DFT results

## Rh (Fm-3m), random distribution of Hf on the Rh sublattice, 12.0 for every 100 atomic sites of the perfect crystal
DFT (PBEsol) results
d_min(Hf–Hf): 2.83 Å
d_min(Hf–Rh): 2.54 Å
d_min(Rh–Rh): 2.59 Å

## surface-hydroxylated m-HfO₂(-111) (2.3 OH_t and 2.3 OH_br per nm²), C atom (bonded to 3 H and Hf) of intact adsorbed HfCp2Me2, surface coverage 0.76 nm⁻²
r2SCAN+rVV10 results
min. C-H bond distance: 1.09 Å
longest C–H bond length: 1.10 Å
bond distance R(C–Hf): 2.26 Å
perpendicular height above the outermost heavy atom of the adsorbate-free substrate: 1.3 Å